Simulation summary

GGA-PBEsol predicts that ZnV2N4 [Fd-3m, #227] (constrained to the ZnTa2N4 lattice) has a lowest optical phonon frequency at Γ (imaginary shown as negative) of -452.7 cm⁻¹.
GGA-PBEsol predicts that RuW2C2N [Amm2] has a lowest optical phonon frequency at Γ (imaginary shown as negative) of 34.96 cm⁻¹.
PET-OMAD-S (machine-learned potential) gives Ba4Zn [I4/m, #87] a lowest optical phonon frequency at Γ (imaginary shown as negative) of 39.00 cm⁻¹.
LDA+SOC gives KIrTe2 [P-3m1, #164] a lowest optical phonon frequency at Γ (imaginary shown as negative) of 96.09 cm⁻¹.
MACE-MPA-0 (machine-learned potential) gives RbAuS [Cmcm, #63] (constrained to the KAuS lattice) (remark: doubtful: it relaxed to a cell whose proportions differ from the given one's by over 8%) a lowest optical phonon frequency at Γ (imaginary shown as negative) of 26.27 cm⁻¹.
r²SCAN+D3(BJ) gives AsTeCl [P63mc] a lowest optical phonon frequency at Γ (imaginary shown as negative) of 24.97 cm⁻¹.
r²SCAN gives Al3NAs2 [I-4m2] (at 8 GPa) a lowest optical phonon frequency at Γ (imaginary shown as negative) of 82.72 cm⁻¹, an average lattice thermal conductivity at room temperature of 25.23 W/(m·K), a 300 K lattice thermal conductivity (LTC) transverse to the c axis of 30.92 W/(m·K) and an orientation-averaged phonon thermal conductivity at room temperature for isotopically pure material of 25.23 W/(m·K).
GGA-PBEsol gives ordered Sc0.25In0.25Al0.5N [R-3m, #166] (at a pressure of 2.5 GPa) a lowest optical phonon frequency at Γ (imaginary shown as negative) of 118.5 cm⁻¹ and a 300 K lattice thermal conductivity (LTC) transverse to the c axis of 15.17 W/(m·K).
HSE06 predicts that CaAuRuSi2 [I-4m2, #119] has a lowest optical phonon frequency at Γ (imaginary shown as negative) of 118.1 cm⁻¹.
rVV10 predicts that ZrSn2S6 [R-3, #148] has a lowest optical phonon frequency at Γ (imaginary shown as negative) of -44.21 cm⁻¹.
r²SCAN predicts that In3Ga2P2Sb3 [C2] (+1.6% biaxial strain in the (010) plane) has a lowest optical phonon frequency at Γ (imaginary shown as negative) of 61.96 cm⁻¹.
GGA-PBEsol gives TiCr3 [Immm, #71] a lowest optical phonon frequency at Γ (imaginary shown as negative) of 218.3 cm⁻¹.
r²SCAN+D3(BJ) predicts that ordered In0.25Ga0.75Te0.5Se0.5 [R3m, #160] (+1% (0001) biaxial strain, out-of-plane dimension fixed) has a lowest optical phonon frequency at Γ (imaginary shown as negative) of 17.27 cm⁻¹.
HSE06 gives Hg2GeTe4 [I-4] (+3.38% shear strain between [001] and [100]) a lowest optical phonon frequency at Γ (imaginary shown as negative) of 34.67 cm⁻¹.
HSE06 predicts that Sc2Co3Ga [R-3m] (at 10 GPa) has a lowest optical phonon frequency at Γ (imaginary shown as negative) of 113.2 cm⁻¹.
HSE06 predicts that ordered In0.2Al0.8Sb [I-4, #82] has a lowest optical phonon frequency at Γ (imaginary shown as negative) of 69.82 cm⁻¹.
vdW-DF3-opt2 gives hexagonal-diamond Ge [P63/mmc] (+1% uniaxial strain along [1-100]) a lowest optical phonon frequency at Γ (imaginary shown as negative) of 37.20 cm⁻¹.
GGA-PBEsol predicts that Sc2NiAs [Amm2, #38] (-1% isotropic strain within the (001) plane) has a lowest optical phonon frequency at Γ (imaginary shown as negative) of 134.9 cm⁻¹.
GGA-PBEsol gives CsCdSb [P63/mmc, #194] a lowest optical phonon frequency at Γ (imaginary shown as negative) of 31.47 cm⁻¹.
LDA gives HfAgZn2 [Fm-3m, #225] a lowest optical phonon frequency at Γ (imaginary shown as negative) of 132.2 cm⁻¹.
GGA-PBEsol gives ordered Cs0.5Li0.5CuBr2 [I222, #23] ([100] axis strained uniaxially by -0.5%) a lowest optical phonon frequency at Γ (imaginary shown as negative) of 14.22 cm⁻¹, an average high-frequency dielectric constant of 3.352 and a zero-frequency electronic refractive index (directional average) of 1.831.
GGA-PBEsol predicts that Sr2N2Cl [C2/c, #15] (constrained to the Ba2N2Cl lattice) has a lowest optical phonon frequency at Γ (imaginary shown as negative) of 47.69 cm⁻¹.
SOGGA11 gives RuRhCdSn [F-43m, #216] a lowest optical phonon frequency at Γ (imaginary shown as negative) of 138.8 cm⁻¹.
PET-OMAD-S (machine-learned potential) gives TiPd2Cd [P4/mmm, #123] a lowest optical phonon frequency at Γ (imaginary shown as negative) of 101.4 cm⁻¹.